Simulation summary

Within HSE06, As7 Cl2 Ga9 S2 in No. 31 is found to have a theoretical energy gap of 1.39 eV. Within HSE06, Cd1 Mg1 O6 Sn2 in No. 146 is found to have a theoretical energy gap of 3.54 eV. Within HSE06, Br1 Cl1 F1 Rb1 in No. 11 is found to have a theoretical energy gap of 3.97 eV. ScAs2P3 in P21/m was studied in r2SCAN, where its theoretical energy gap equals 0.20 eV.